Simulation summary

amorphous InGaZnO4 of low density (5.53 g/cm³), O atom (bonded to 1 In, 1 Ga and 1 Zn at 1.81 to 2.13 Å), defect-free, quenched sample 4 / r2SCAN with semicore states (remark: such values missed their lab check; a learned potential made the glass; the sign means little, as η is near 1) / ¹⁷O quadrupolar coupling constant C_Q: 2.56 MHz